When C2H3BF4LiN (P21/c, no. 14) is calculated with r²SCAN+rVV10, the mean phonon frequency (Li) is 414 cm-1, the mean phonon frequency (B) is 908 cm-1, the mean phonon frequency (C) is 750 cm-1, the mean phonon frequency (N) is 536 cm-1, the mean phonon frequency (H) is 1608 cm-1 and the mean phonon frequency (F) is 346 cm-1. We ran r2SCAN on Mg2HgZnS4 (I-42m, no. 121) and found that its mean phonon frequency (Mg) is 260 cm-1, its mean phonon frequency (Hg) is 58 cm-1, its mean phonon frequency (Zn) is 145 cm-1 and its mean phonon frequency (S) is 247 cm-1. We ran r2SCAN on Mg3MoN4 (C2/m, no. 12) and found that its mean phonon frequency (Mg) is 316 cm-1, its mean phonon frequency (Mo) is 283 cm-1 and its mean phonon frequency (N) is 531 cm-1. We ran r²SCAN+rVV10 on Sr3Si2P4 (C2/c) and found that its mean phonon frequency (Sr) is 113 cm-1, its mean phonon frequency (Si) is 335 cm-1 and its mean phonon frequency (P) is 252 cm-1. When vanadium(III) oxyfluoride (P21, no. 4) is calculated with r²SCAN+U, the mean phonon frequency (V) is 298 cm-1, the mean phonon frequency (O) is 458 cm-1 and the mean phonon frequency (F) is 312 cm-1. We ran r²SCAN+U on ZrTaVO6 (P42nm, no. 102) and found that its mean phonon frequency (Zr) is 209 cm-1, its mean phonon frequency (Ta) is 163 cm-1, its mean phonon frequency (V) is 283 cm-1 and its mean phonon frequency (O) is 433 cm-1. When YNbN2 (P63/mmc, no. 194) is calculated with r2SCAN, the mean phonon frequency (Y) is 211 cm-1, the mean phonon frequency (Nb) is 239 cm-1 and the mean phonon frequency (N) is 520 cm-1. When Ba2FeO3F (P4/nmm, no. 129) is calculated with r²SCAN+U, the mean phonon frequency (Ba) is 112 cm-1, the mean phonon frequency (Fe) is 254 cm-1, the mean phonon frequency (O) is 358 cm-1 and the mean phonon frequency (F) is 171 cm-1. We ran r2SCAN on LaCu3O4 (Pm-3n, no. 223) and found that its mean phonon frequency is 259 cm-1, its Debye temperature of the mean phonon frequency is 498 K, its widest phonon gap is 0 cm-1, its zero point energy is 48.3 meV/atom and its isochoric specific heat at 298 K is 0.437 J/(g K). When Mn4SiO7 (P63, no. 173) is calculated with r²SCAN+U, the mean phonon frequency (Mn) is 223 cm-1, the mean phonon frequency (Si) is 577 cm-1 and the mean phonon frequency (O) is 447 cm-1. We ran r2SCAN on Sr11Ir4O24 (I41/a, no. 88) and found that its mean phonon frequency is 298 cm-1, its Debye temperature of the mean phonon frequency is 571 K, its widest phonon gap is 61 cm-1, its zero point energy is 55.3 meV/atom and its isochoric specific heat at 298 K is 0.375 J/(g K). We ran r2SCAN on half-Heusler ErPdSb and found that its mean phonon frequency is 121 cm-1, its Debye temperature of the mean phonon frequency is 232 K, its widest phonon gap is 8 cm-1, its zero point energy is 22.5 meV/atom and its isochoric specific heat at 298 K is 0.184 J/(g K). When Mg2FeSbO6 (R3, no. 146) is calculated with r²SCAN+U, the mean phonon frequency (Mg) is 334 cm-1, the mean phonon frequency (Fe) is 247 cm-1, the mean phonon frequency (Sb) is 242 cm-1 and the mean phonon frequency (O) is 461 cm-1. We ran r2SCAN on KAu2O4 (I41/a, no. 88) and found that its mean phonon frequency (K) is 127 cm-1, its mean phonon frequency (Au) is 154 cm-1 and its mean phonon frequency (O) is 439 cm-1. We ran r²SCAN+rVV10 on HgNO2 (P21/c) and found that its mean phonon frequency (Hg) is 72 cm-1, its mean phonon frequency (N) is 666 cm-1 and its mean phonon frequency (O) is 428 cm-1. When Zr2FeNiSb2 (R3m, no. 160) is calculated with r2SCAN, the mean phonon frequency (Zr) is 180 cm-1, the mean phonon frequency (Fe) is 236 cm-1, the mean phonon frequency (Ni) is 191 cm-1 and the mean phonon frequency (Sb) is 154 cm-1.